Calculated properties

Within DFT-HSE06, tetragonal AuNb [P4/mmm] is found to have an elastic constant C13 of 155.1 GPa, an elastic constant C33 of 296.6 GPa, an elastic constant C44 of 122.8 GPa, a Poisson's ratio (Hill average) of 0.322, a longitudinal speed of sound in a polycrystal of 4.639 km/s and a transverse speed of sound in a polycrystal of 2.377 km/s.

trigonal Zn2Be4S3Se3 [P3m1] was studied in DFT-PBEsol, where its elastic constant C13 equals 40.03 GPa, its elastic constant C33 equals 182.4 GPa, its elastic constant C44 equals 37.76 GPa, its Poisson's ratio (Hill average) equals 0.264, its longitudinal speed of sound in a polycrystal equals 5.906 km/s and its transverse speed of sound in a polycrystal equals 3.347 km/s.

rhombohedral HfHgF6 [R-3] was studied in DFT-r2SCAN (remark: doubtful: it relaxed to a cell whose proportions differ from the given one's by over 8%), where its elastic constant C13 equals 16.70 GPa, its elastic constant C33 equals 40.98 GPa, its elastic constant C44 equals 21.30 GPa, its Poisson's ratio (Hill average) equals 0.232, its longitudinal speed of sound in a polycrystal equals 2.112 km/s and its transverse speed of sound in a polycrystal equals 1.248 km/s.

Within DFT-r2SCAN, trigonal Al2CaC2 [P-3m1] is found to have an elastic constant C13 of 47.67 GPa, an elastic constant C33 of 260.6 GPa, an elastic constant C44 of 110.3 GPa, a Poisson's ratio (Hill average) of 0.158, a longitudinal speed of sound in a polycrystal of 9.784 km/s and a transverse speed of sound in a polycrystal of 6.237 km/s.

rhombohedral Pb2TlKBr6 [R3] was studied in DFT-PBEsol, where its elastic constant C13 equals 17.78 GPa, its elastic constant C33 equals 20.40 GPa, its elastic constant C44 equals 7.30 GPa, its Poisson's ratio (Hill average) equals 0.390, its longitudinal speed of sound in a polycrystal equals 2.308 km/s and its transverse speed of sound in a polycrystal equals 0.980 km/s.

tetragonal AlGaRu2 [P4/mmm] was studied in DFT-r2SCAN, where its elastic constant C13 equals 168.3 GPa, its elastic constant C33 equals 340.5 GPa, its elastic constant C44 equals 132.8 GPa, its Poisson's ratio (Hill average) equals 0.287, its longitudinal speed of sound in a polycrystal equals 6.362 km/s and its transverse speed of sound in a polycrystal equals 3.477 km/s.

La2Rh [P-3m1] was studied in DFT-HSE06, where its elastic constant C13 equals 9.20 GPa, its elastic constant C33 equals 22.60 GPa, its elastic constant C44 equals 5.94 GPa, its Poisson's ratio (Hill average) equals 0.282, its longitudinal speed of sound in a polycrystal equals 2.458 km/s and its transverse speed of sound in a polycrystal equals 1.355 km/s.

Within DFT-PBEsol, hexagonal BeCsSb [P-6m2] is found to have an elastic constant C13 of 7.15 GPa, an elastic constant C33 of 56.98 GPa, an elastic constant C44 of 14.31 GPa, a Poisson's ratio (Hill average) of 0.217, a longitudinal speed of sound in a polycrystal of 3.596 km/s and a transverse speed of sound in a polycrystal of 2.163 km/s.

Within DFT-HSE06, Ti2RhNi [P4/mmm] is found to have an elastic constant C13 of 152.5 GPa, an elastic constant C33 of 274.2 GPa, an elastic constant C44 of 46.73 GPa, a Poisson's ratio (Hill average) of 0.368, a longitudinal speed of sound in a polycrystal of 5.946 km/s and a transverse speed of sound in a polycrystal of 2.719 km/s.

Within DFT-PBEsol, rhombohedral Zn2CdMg2O5 [R-3m] is found to have an elastic constant C13 of 104.9 GPa, an elastic constant C33 of 297.2 GPa, an elastic constant C44 of 64.64 GPa, a Poisson's ratio (Hill average) of 0.303, a longitudinal speed of sound in a polycrystal of 6.638 km/s and a transverse speed of sound in a polycrystal of 3.526 km/s.

TiNbRu2 [P4/mmm] was studied in DFT-HSE06, where its elastic constant C13 equals 175.3 GPa, its elastic constant C33 equals 418.2 GPa, its elastic constant C44 equals 102.0 GPa, its Poisson's ratio (Hill average) equals 0.313, its longitudinal speed of sound in a polycrystal equals 6.466 km/s and its transverse speed of sound in a polycrystal equals 3.372 km/s.

Within DFT-PBEsol, tetragonal AgAu2Nb [P4/mmm] is found to have an elastic constant C13 of 148.0 GPa, an elastic constant C33 of 209.8 GPa, an elastic constant C44 of 74.61 GPa, a Drude plasma energy (mean over directions) of 6.405 eV, a Drude plasma energy (in the basal plane) of 7.028 eV and a Drude plasma energy (along c) of 4.929 eV.

Within DFT-PBEsol, tetragonal AuPd2V [P4/mmm] is found to have an elastic constant C13 of 161.7 GPa, an elastic constant C33 of 263.5 GPa, an elastic constant C44 of 78.12 GPa, a Drude plasma energy (mean over directions) of 6.083 eV, a Drude plasma energy (in the basal plane) of 6.539 eV and a Drude plasma energy (along c) of 5.050 eV.

tetragonal Fe5S4 [I4/m] was studied in DFT-PBEsol, where its elastic constant C13 equals 109.1 GPa, its elastic constant C33 equals 284.7 GPa, its elastic constant C44 equals 88.48 GPa, its highest zone-centre vibration of the computed cell equals 464.2 cm⁻¹, its largest spin moment on one atom equals 0.931 μB and its Poisson's ratio (Hill average) equals 0.295.

Ag2ZnSiSe4 [I-4] was studied in DFT-PBEsol, where its elastic constant C13 equals 53.48 GPa, its elastic constant C33 equals 71.15 GPa, its elastic constant C44 equals 20.56 GPa, its Poisson's ratio (Hill average) equals 0.371, its longitudinal speed of sound in a polycrystal equals 3.921 km/s and its transverse speed of sound in a polycrystal equals 1.777 km/s.

Within DFT (LDA), tetragonal PtSiP2 [P-4m2] is found to have an elastic constant C13 of 119.4 GPa, an elastic constant C33 of 233.3 GPa, an elastic constant C44 of 52.79 GPa, a Poisson's ratio (Hill average) of 0.358, a longitudinal speed of sound in a polycrystal of 5.281 km/s and a transverse speed of sound in a polycrystal of 2.481 km/s.

Within DFT-HSE06, tetragonal VSiW [I4mm] is found to have an elastic constant C13 of 191.7 GPa, an elastic constant C33 of 431.3 GPa, an elastic constant C44 of 92.49 GPa, a Poisson's ratio (Hill average) of 0.319, a longitudinal speed of sound in a polycrystal of 5.989 km/s and a transverse speed of sound in a polycrystal of 3.090 km/s.

Within DFT-PBEsol, LiSrP [R-3m] is found to have an elastic constant C13 of 21.39 GPa, an elastic constant C33 of 77.74 GPa, an elastic constant C44 of 7.76 GPa, a Poisson's ratio (Hill average) of 0.316, a longitudinal speed of sound in a polycrystal of 4.677 km/s and a transverse speed of sound in a polycrystal of 2.426 km/s.

CsAgTe [P-6m2] was studied in DFT (LDA), where its elastic constant C13 equals 14.44 GPa, its elastic constant C33 equals 38.36 GPa, its elastic constant C44 equals 14.45 GPa, its Poisson's ratio (Hill average) equals 0.277, its longitudinal speed of sound in a polycrystal equals 3.110 km/s and its transverse speed of sound in a polycrystal equals 1.727 km/s.

tetragonal B7NP6 [I-4m2] was studied in DFT-PBEsol, where its elastic constant C13 equals 91.06 GPa, its elastic constant C33 equals 369.9 GPa, its elastic constant C44 equals 124.2 GPa, its Poisson's ratio (Hill average) equals 0.190, its Vickers hardness (empirical estimate) equals 21.50 GPa and its longitudinal speed of sound in a polycrystal equals 11.04 km/s.

tetragonal AuTi2 [I4/mmm] was studied in DFT-HSE06, where its elastic constant C13 equals 134.0 GPa, its elastic constant C33 equals 188.0 GPa, its elastic constant C44 equals 111.9 GPa, its Poisson's ratio (Hill average) equals 0.304, its longitudinal speed of sound in a polycrystal equals 5.025 km/s and its transverse speed of sound in a polycrystal equals 2.664 km/s.

Sr2CuCoSi2 [P-4m2] was studied in DFT-PBEsol, where its elastic constant C13 equals 20.34 GPa, its elastic constant C33 equals 22.75 GPa, its elastic constant C44 equals 21.69 GPa, its largest spin moment on one atom equals 0.256 μB, its Poisson's ratio (Hill average) equals 0.195 and its longitudinal speed of sound in a polycrystal equals 3.617 km/s.

trigonal VMoTi2N4 [P3m1] was studied in DFT-PBEsol, where its elastic constant C13 equals 166.8 GPa, its elastic constant C33 equals 744.8 GPa, its elastic constant C44 equals 202.8 GPa, its largest spin moment on one atom equals 0.330 μB, its Poisson's ratio (Hill average) equals 0.233 and its longitudinal speed of sound in a polycrystal equals 9.454 km/s.

ScPt2Zn [I4/mmm] was studied in DFT-PBEsol, where its elastic constant C13 equals 146.7 GPa, its elastic constant C33 equals 250.5 GPa, its elastic constant C44 equals 87.85 GPa, its Drude plasma energy (mean over directions) equals 5.422 eV, its Drude plasma energy (in the basal plane) equals 3.555 eV and its Drude plasma energy (along c) equals 7.932 eV.